| Compound | Space group | Functional | Result |
|---|---|---|---|
| Sc<sub>4</sub>PdZn<sub>2</sub>Al | R-3m, #166 | r2SCAN | formation energy -0.55 eV/atom |
| KLi<sub>2</sub>SrH<sub>5</sub> | P4/mmm, #123 | r2SCAN | hole mass (in the ab plane) 0.38 m_e; hole mass (along c) 3.5 m_e |
| LaYPt<sub>4</sub> | F-43m, #216 | r2SCAN | interband ε2 (0.5 eV) 62; interband ε2 (0.75 eV) 68; interband ε2 (1 eV) 49; interband ε2 (1.25 eV) 26; interband ε2 (1.5 eV) 27; interband ε2 (2 eV) 31 |
| C13H21Cl2FN2Pd | P-1 | r2SCAN+rVV10 | formation energy -0.17 eV/atom |
| CoIrGe | Pnma, #62 | r2SCAN | states at the Fermi level per eV per atom of its element (Co 3d) 0.77; states at the Fermi level per eV per atom of its element (Ir 5d) 0.38; states at the Fermi level per eV per atom of its element (Ge 4s) 0.027; states at the Fermi level per eV per atom of its element (Ge 4p) 0.17 |
| La4O4S3 | Amm2 | r2SCAN | elastic constant (C44) 45.6 GPa; elastic constant (C55) 17.4 GPa; elastic constant (C66) 49.2 GPa |
| MnCr3Te8 | R-3m | r2SCAN+rVV10 | nearest neighbours (Mn–Te) 2.69 Å; nearest neighbours (Cr–Te) 2.70 Å |
| Ag<sub>3</sub>In<sub>2</sub>Sn | Cmcm, #63 | r2SCAN | unscreened plasma energy of free electrons 6.55 eV; least unscreened plasma energy over polarisations 6.16 eV; lowest plasmon 10.59 eV; plasmonic quality −ε1/ε2 at 633 nm 1.1; sunlight absorbed by an opaque piece 22 %; daylight through a 10 nm film 20 % |
| Cs2RbBiF6 | Fm-3m | r2SCAN + spin-orbit coupling | valence spin splitting 0.00 meV; valence spin splitting coefficient α 0.00 eV Å; conduction spin splitting 0.00 meV; conduction spin splitting coefficient α 0.00 eV Å |
| DyNiIn<sub>2</sub> | Cmcm, #63 | r2SCAN | states at the Fermi level 0.42 per eV per atom |
| Y<sub>8</sub>Bi<sub>3</sub>AsTe<sub>4</sub> | R-3m, #166 | r2SCAN+rVV10 | band centre from the Fermi level (filled shells, As 4s) -11.42 eV; electrons per atom (filled shells, As 4p) 4.0; band centre from the Fermi level (filled shells, As 4p) -3.39 eV; electrons per atom (filled shells, Te 5s) 1.6; band centre from the Fermi level (filled shells, Te 5s) -12.72 eV; electrons per atom (filled shells, Te 5p) 4.6 |
| MnNiAs | P-62m, #189 | r2SCAN | net magnetic moment 0.00 μB/atom |